- BiSbSTe2 (R3m): PET-MAD-S 1.6+D3(BJ) (machine-learned potential) (remark: without LO-TO splitting) top zone-centre optical mode 223 1/cm
- tetragonal ThGaSi (I-4m2, No. 119): GGA-PBEsol (remark: without LO-TO splitting) top zone-centre optical mode 380 1/cm